Computed values

HSE06 gives a manganese-on-gallium substitution next to beryllium in an interstitial position in hexagonal gallium nitride (charge +2, spin 2, about Cs symmetry, nucleus: Ga with 4 N at 1.93 to 1.97 Å, 3.2 Å from the atom with the most spin, mean of 2 alike) an e²qQ/h for ⁶⁹Ga of 8.65 MHz, an EFG asymmetry parameter η of 0.80, a site spin magnetisation (Voronoi-cell integration) of 0.009 electrons, a site-projected net spin of s character (PAW sphere) of 0.004 electrons and a local p-channel spin population (PAW-sphere projection) of 0.007 electrons.